When InAl5PAs5 [P3m1] is calculated with r2SCAN+D3(BJ), the direction-averaged hole mass m_h (harmonic mean) is 0.318 m_e.

We ran SCAN on AgNaIn2S4 [I-42m] (remark: doubtful) and found that its direction-averaged hole mass m_h (harmonic mean) is 0.638 m_e.

When Ga3AlN3P [Pm, monoclinic] is calculated with MGGAC, the direction-averaged hole mass m_h (harmonic mean) is 0.396 m_e.

When YBO2Se [Cmc21] is calculated with HSE (remark: doubtful), the direction-averaged hole mass m_h (harmonic mean) is 0.698 m_e.

We ran GGA-PBEsol on Mg2Mn2S3Se [Cm, monoclinic] (uniaxial strain ∥ [001]: +1%) (remark: doubtful) and found that its direction-averaged hole mass m_h (harmonic mean) is 1.203 m_e.

We ran GGA-PBEsol on Sc3Ga2N5 [I-4m2, tetragonal] (ε_biax = -3.6% in the (001) plane) and found that its direction-averaged hole mass m_h (harmonic mean) is 0.882 m_e, its strain energy is 21.09 meV atom⁻¹ and its direction-averaged in-plane stress σ_ip (positive for tension) is -7.483 GPa.

We ran DFT-LDA on CsKO2 [C2/c, monoclinic] and found that its direction-averaged hole mass m_h (harmonic mean) is 3.500 m_e.

We ran OFR2 on magnesium metagermanate (MgGeO3) [P21/m, monoclinic] (at a pressure of 2 GPa) and found that its direction-averaged hole mass m_h (harmonic mean) is 3.597 m_e.